Computed values

gaseous [Mo(OH)5]2 by PBE0-D3(BJ) (remark: a ground state's spin is unsure) → shortest Mo–O bond distance between the central atom and a ligand 1.848 Å, longest center-to-ligand Mo-O distance 2.199 Å, IAO atomic charge at the Mo centre 1.83 e, net Bader charge on the Mo center 2.67 e, interatomic distance between the two central atoms 3.438 Å
gaseous MoO2(OMe)⁻, singlet, anion of: methoxodioxomolybdenum by ωB97X-D3(BJ) → distance from the Mo centre to the nearest ligand O atom 1.718 Å, maximum centre-to-ligand Mo–O distance 1.915 Å, smallest angle between two Mo–O bonds at the same Mo atom 118 °, maximum O-Mo-O angle 122 °
gaseous Mo(OAc)2⁻, sextet, anion of: bis(acetato)molybdenum by ωB97X-D3(BJ) (remark: a ground state's spin is unsure) → distance from the Mo centre to the nearest ligand O atom 2.154 Å, maximum centre-to-ligand Mo–O distance 2.956 Å, smallest angle between two Mo–O bonds at the same Mo atom 49 °, maximum O-Mo-O angle 177 °
gaseous MoO2Cl(OiPr)⁺, doublet, cation of: chloro(isopropoxo)dioxomolybdenum by ωB97X-D3(BJ) (remark: the ion is at best metastable) → distance from the Mo centre to the nearest ligand O atom 1.649 Å, maximum centre-to-ligand Mo–O distance 1.997 Å, r(Mo-Cl) 2.211 Å, smallest ∠(Cl–Mo–O) 112 °, largest chlorine–molybdenum–oxygen bond angle 113 °, smallest angle between two Mo–O bonds at the same Mo atom 105 °
gaseous MoO(acac)2⁺, doublet, cation of: bis(acetylacetonato)oxomolybdenum by ωB97X-D3(BJ) → distance from the Mo centre to the nearest ligand O atom 1.633 Å, maximum centre-to-ligand Mo–O distance 1.989 Å, smallest angle between two Mo–O bonds at the same Mo atom 84 °, maximum O-Mo-O angle 144 °
gaseous Mo(OMe)6 by PBE0-D3(BJ) → shortest Mo–O bond distance between the central atom and a ligand 1.880 Å, longest center-to-ligand Mo-O distance 1.900 Å, IAO atomic charge at the Mo centre 1.89 e, net Bader charge on the Mo center 2.90 e
gaseous MoO(OEt)⁺, triplet, cation of: ethoxooxomolybdenum by ωB97X-D3(BJ) → distance from the Mo centre to the nearest ligand O atom 1.631 Å, maximum centre-to-ligand Mo–O distance 1.815 Å, angle subtended at Mo by two O atoms 130 °
gaseous MoO2(OMe)2, name: dimethoxodioxomolybdenum by ωB97X-D3(BJ) → distance from the Mo centre to the nearest ligand O atom 1.677 Å, maximum centre-to-ligand Mo–O distance 1.855 Å, smallest angle between two Mo–O bonds at the same Mo atom 109 °, maximum O-Mo-O angle 110 °
gaseous MoOCl(OH)⁺, doublet, cation of: chloro(hydroxo)oxomolybdenum by ωB97X-D3(BJ) → distance from the Mo centre to the nearest ligand O atom 1.623 Å, maximum centre-to-ligand Mo–O distance 1.793 Å, r(Mo-Cl) 2.175 Å, smallest ∠(Cl–Mo–O) 111 °, largest chlorine–molybdenum–oxygen bond angle 117 °, angle subtended at Mo by two O atoms 113 °
gaseous MoO2(acac)2⁺, doublet, cation of: bis(acetylacetonato)dioxomolybdenum by ωB97X-D3(BJ) → distance from the Mo centre to the nearest ligand O atom 1.655 Å, maximum centre-to-ligand Mo–O distance 2.360 Å, smallest angle between two Mo–O bonds at the same Mo atom 74 °, maximum O-Mo-O angle 167 °
gaseous MoO(acac)2⁻, quartet, anion of: bis(acetylacetonato)oxomolybdenum by ωB97X-D3(BJ) (remark: a ground state's spin is unsure) → distance from the Mo centre to the nearest ligand O atom 1.667 Å, maximum centre-to-ligand Mo–O distance 1.976 Å, smallest angle between two Mo–O bonds at the same Mo atom 82 °, maximum O-Mo-O angle 145 °
gaseous MoO(OH)⁻, triplet, anion of: hydroxooxomolybdenum by ωB97X-D3(BJ) → distance from the Mo centre to the nearest ligand O atom 1.701 Å, maximum centre-to-ligand Mo–O distance 1.940 Å, angle subtended at Mo by two O atoms 143 °
gaseous Mo(OH)4⁻, quartet, anion of: tetrahydroxomolybdenum by ωB97X-D3(BJ) (remark: a ground state's spin is unsure) → distance from the Mo centre to the nearest ligand O atom 1.951 Å, maximum centre-to-ligand Mo–O distance 2.068 Å, smallest angle between two Mo–O bonds at the same Mo atom 86 °, maximum O-Mo-O angle 171 °
gaseous MoO2Cl2(thf), thf: tetrahydrofuran by PBE0-D3(BJ) → shortest Mo–O bond distance between the central atom and a ligand 1.664 Å, longest center-to-ligand Mo-O distance 2.408 Å, interatomic distance between the central molybdenum atom and the chlorine atom of the ligand 2.284 Å, IAO atomic charge at the Mo centre 1.58 e, net Bader charge on the Mo center 2.53 e